bond scission of adsorbed CH3CHNHCH3 that gives CH3CNHCH3* and H* on ruthenium (10-15) by RPBE//rev-vdW-DF2 (remark: not checked against measurements) => ΔEr (each adsorbed species calculated separately) -0.09 eV
SiH3SiH2 adsorbed on Si-terminated HfSi(210) (axes b < c < a) by rev-vdW-DF2 (remark: this method missed its lab check) => formation energy relative to SiH4(g) and H2(g) -1.87 eV
CH2* dissociation to CH* + H* on the IrAl(110) surface exposing both Al and Ir by harmonic transition-state theory on optB88-vdW//rev-vdW-DF2 (remark: the same calculation in rev-vdW-DF2 missed its lab check on barriers) => log₁₀ of the forward rate constant kf (s⁻¹) at 200 °C 7.9, log₁₀ of the forward rate constant kf (s⁻¹) at 300 °C 8.8, log₁₀ of the forward rate constant kf (s⁻¹) at 400 °C 9.5, log10 of the reverse reaction rate per site in s⁻¹ at unit coverages and 300 °C 6.1
transfer of a single chlorine atom from adsorbed Al(N(CH3)2)Cl2 to the aluminum-terminated RuAl(100) surface leaving adsorbed Al(N(CH3)2)Cl by harmonic transition-state theory on r2SCAN+rVV10//rev-vdW-DF2 (remark: the same calculation in rev-vdW-DF2 missed its lab check on barriers) => log₁₀ of the forward rate constant kf (s⁻¹) at 200 °C 6.0, log₁₀ of the forward rate constant kf (s⁻¹) at 300 °C 7.3, log₁₀ of the forward rate constant kf (s⁻¹) at 400 °C 8.2, log10 of the reverse reaction rate per site in s⁻¹ at unit coverages and 300 °C 12.0, common logarithm of the reaction probability per molecule striking the surface from the gas at 300 °C 0.0
antiparallel bilayer of boron phosphide on WS2 sliding from AbA Ba to AbA Cb stacking, atomic planes listed from the bottom, A/B/C for anions, layers strained to share one in-plane unit cell by r2SCAN+rVV10 (remark: not checked against measurements) => lattice constant a 3.186 Å, WS2 layer biaxial strain 0.40 %, biaxial strain of the boron phosphide layer -0.40 %, Δ(V_vac,top − V_vac,bottom) 121.2 mV, half the magnitude of the change in 2D out-of-plane polarization on switching 0.536 pC/m, interlayer binding energy (in AbA Cb stacking) 19.94 meV/Å²
the gas-phase protolysis Al(CH3CH(CH3)O)(CH3)2 + HCl → Al(CH3)2Cl + CH3CH(CH3)OH by ωB97X-D3(BJ) => entropy of reaction at 298 K and 1 bar 20.0 J/(mol K), vibrational zero-point term in ΔrH 11.0 kJ/mol
bare Mo(110), reaction C6H5* + H2 → C6H6 + H* at a full inhibitor layer of benzenethiol (bound by PhSH → C6H5* + S* + ½ H2; 2.0 per nm²), 1.54 nm² cell, gas at 10 Pa by transition-state theory on optB88-vdW//r2SCAN+rVV10 (remark: r2SCAN+rVV10 missed its lab check on layers' densities and losses; a lower path may exist; the loss may only thin the layer; the saddle may be that of another motion) => log10(r_net / s⁻¹) per site at 150 °C, competing reactions neglected -6.6, log10(r_net / s⁻¹) per site at 250 °C, competing reactions neglected -2.0, log10(r_net / s⁻¹) per site at 350 °C, competing reactions neglected 0.8, log10(r_net / s⁻¹) per site at 450 °C, competing reactions neglected 1.5
MoCl5 adsorbed on Si-terminated t-MoSi2(112) by detailed balance with unit sticking on optB88-vdW//rev-vdW-DF2 (remark: the same calculation in rev-vdW-DF2 missed its lab check on binding energies; some starts fell apart, so it may be short-lived) => log₁₀ of the desorption rate coefficient in s⁻¹ at 200 °C -17.4, log₁₀ of the desorption rate coefficient in s⁻¹ at 300 °C -11.2, log₁₀ of the desorption rate coefficient in s⁻¹ at 400 °C -6.9
Se on Sn's site in free-standing monolayer 1T-SnSe2 by hybrid DFT (HSE06) (remark: the defect holds the carrier little better than the perfect sheet does; an unsure charge correction; a charge is only barely stable; such values missed their lab check) => (0/2+) level relative to the valence band maximum 0.03 eV, (0/2+) level's depth below the conduction band minimum 1.49 eV, ε(+2/0) vs. vacuum -6.55 eV
ZrF4 bulk phase (C2/c), etch reaction ZrF4(s) + NH3(g) → ZrF3(NH2)(g) + HF(g) by rev-vdW-DF2//r2SCAN+rVV10 (remark: only r2SCAN+rVV10 has a lab check's verdict) => overall reaction energy per atom removed 3.11 eV
a-InGaZnO4 (low density, 5.24 g/cc), O atom (bonded to 1 In, 1 Ga and 1 Zn; 3.79 Å from the defect) at interstitial H (charge -1; as H on metal; nearest metals In at 1.8 Å, In at 1.9 Å, Zn at 2.8 Å, Zn at 3.0 Å and Zn at 3.3 Å) by LAK on r2SCAN geometries (remark: such values missed their lab check; a learned potential made the glass; usually not the lowest form at this charge; includes a lasting rearrangement of the glass; the sign means little, as η is near 1) => ¹⁷O quadrupolar coupling constant C_Q -4.33 MHz
gas-phase dissociative ionization e⁻ + WO2(OH)(OtBu) → WO(OH)(OtBu) + O⁺ + 2 e⁻ by PBE0-D3(BJ)//ωB97X-D3(BJ) (remark: not checked against measurements) => thermodynamic energy threshold E_thr at 0 K 20.80 eV
transition state of the gas-phase ligand exchange MoH2Cp2 + SiH2Cl2 → MoHCp2Cl + SiH3Cl, on the singlet potential energy surface by ωB97X-D3(BJ) => r_Si–H (forming bond) 1.49 Å, Mayer bond order of the developing silicon–hydrogen bond 0.75
aqueous oxidation of the Si-Si bond of Si(SiH3)(OH)2-SiH3 (a cluster model of silicon) by peracetic acid with HF, 1 mol dm⁻³ preassociated etchant, 3 further water molecules treated explicitly, oxidation in more than one elementary step by ωB97M-V/C-PCM//B3LYP-D4 (remark: this method missed its lab check; the change with temperature is unreliable) => log₁₀(k_TST/s⁻¹) per bond (80 °C, [preassociated etchant] = 1 M) -1.2
gas-phase reaction SnH3(OiPr) → SnH4 + Me2CO by r2SCAN-D4//PBE0-D3(BJ) (remark: not checked against measurements) => molar enthalpy of reaction, Δ_rH_m, at 298 K 60.9 kJ/mol
2-atom Cu nanocluster on the Si(100)-(2×1) surface whose dimer atoms are each terminated by one F, most stable structure found, including reactions with the surface by r2SCAN+rVV10 (remark: this method missed its lab check; an atom lies within the surface; it reacts with the surface, and a lower structure may well be missing) => formation energy per atom with respect to bulk metal 1.41 eV, per-atom atomisation energy of the adsorbed cluster into gas-phase atoms, leaving the clean slab 2.73 eV